Calculated properties

Compound  Space group  Theory  Result
cubic TmNiSb  F$\bar{4}$3m  r²SCAN  mean atoms-in-molecules (AIM) charge on Tm 1.56 e; mean atoms-in-molecules (AIM) charge on Ni -0.76 e; mean atoms-in-molecules (AIM) charge on Sb -0.80 e
triclinic C$_{14}$H$_{38}$N$_{8}$NiO$_{12}$  P$\bar{1}$  r2SCAN+rVV10  occupation n_2p per C atom 2.5; carbon 2p band centre (filled states only, valence band top at zero) -6.04 eV; occupation n_2p per O atom 4.7; oxygen 2p band centre (filled states only, valence band top at zero) -5.10 eV
orthorhombic CuAlSnS$_{4}$  Imma  r²SCAN  occupation n_3p per S atom 4.7; sulfur 3p band centre (filled states only, valence band top at zero) -3.34 eV
tetragonal Ca$_{2}$AgIn$_{5}$  I4/mmm  r²SCAN  imaginary part of the interband dielectric function at 0.5 eV 104; imaginary part of the interband dielectric function at 0.75 eV 77; imaginary part of the interband dielectric function at 1 eV 49; imaginary part of the interband dielectric function at 1.25 eV 38; imaginary part of the interband dielectric function at 1.5 eV 31; imaginary part of the interband dielectric function at 2 eV 15